## monoclinic W₂MgO₆ in No. 15
r2SCAN+U results
maximum local magnetic moment: 0.51 Bohr magnetons
saturation magnetic polarisation Js: 0.24 T
energy gain of the FM state over the most stable alternative spin configuration: 3 meV per magnetic atom

## monoclinic SnMn₂SiO₆ in No. 14
r2SCAN+U+rVV10 results
maximum local magnetic moment: 4.16 Bohr magnetons
saturation magnetic polarisation Js: 0.00 T
energy gain of the FM state over the most stable alternative spin configuration: -30 meV per magnetic atom

## monoclinic MnNbP₂O₆ in No. 14
r2SCAN+U+rVV10 results
remark: the magnetic order is undecided
maximum local magnetic moment: 4.20 Bohr magnetons
saturation magnetic polarisation Js: 0.23 T
energy gain of the FM state over the most stable alternative spin configuration: -2 meV per magnetic atom

## Li2MnS2 in I4/mmm
r2SCAN+rVV10 results
maximum local magnetic moment: 4.04 Bohr magnetons
saturation magnetic polarisation Js: 0.00 T
energy gain of the FM state over the most stable alternative spin configuration: -28 meV per magnetic atom

## monoclinic Pt₅CrNb in No. 12
DFT-r2SCAN results
maximum local magnetic moment: 3.13 Bohr magnetons
saturation magnetic polarisation Js: 0.00 T
magnitude of the spin polarisation P at the Fermi energy: 0.00 %
energy gain of the FM state over the most stable alternative spin configuration: -147 meV per magnetic atom

## monoclinic TiGaO₃ in No. 12
r2SCAN+U results
maximum local magnetic moment: 0.69 Bohr magnetons
saturation magnetic polarisation Js: 0.00 T
energy gain of the FM state over the most stable alternative spin configuration: -30 meV per magnetic atom

## Au2RuO3 in Pm
DFT-r2SCAN results
maximum local magnetic moment: 1.08 Bohr magnetons
saturation magnetic polarisation Js: 0.03 T
magnitude of the spin polarisation P at the Fermi energy: 1 %

## cubic AlMg₂Cu₃O₈ in No. 212
r2SCAN+U results
maximum local magnetic moment: 1.01 Bohr magnetons
saturation magnetic polarisation Js: 0.00 T
energy gain of the FM state over the most stable alternative spin configuration: -2.9 meV per magnetic atom